{"compound": "InSb2Se3", "space_group": "P-3m1", "method": "r²SCAN+rVV10", "interband ε2 at 0.5 eV": 5.5, "interband ε2 at 0.75 eV": 2.8, "interband ε2 at 1 eV": 5.7, "interband ε2 at 1.25 eV": 8.6, "interband ε2 at 1.5 eV": 12, "interband ε2 at 2 eV": 16}